Computed values

Formula & Space group & Theory & Assured density-of-states mass of the electrons in HSE06 [mₑ] & Least vertical distance from the electrons' band to the next, near its edge, in HSE06, up to 5 eV [eV] \\
\hline
ZnBeSi$_{2}$N$_{4}$ & Pmn2$_{1}$ & HSE & 0.44 & 0.82 \\